Calculated properties

1. ReAl6 (Cmcm), v_Re–O_i pair: LAK + defect scattering theory (remark: not checked against measurements; only the initial slope, as a whole at.% may add far less; probably only metastable against splitting into two defects) isotropic average of the dilute-limit defect resistivity per at.% 136 μΩ cm per at.%
2. TiSi (Pnma), interstitial B next to a vacancy of Ti: LAK + defect scattering theory (remark: not checked against measurements; only the initial slope, as a whole at.% may add far less; only metastable, as the same atoms are lower as a pair) isotropic average of the dilute-limit defect resistivity per at.% 59.4 μΩ cm per at.%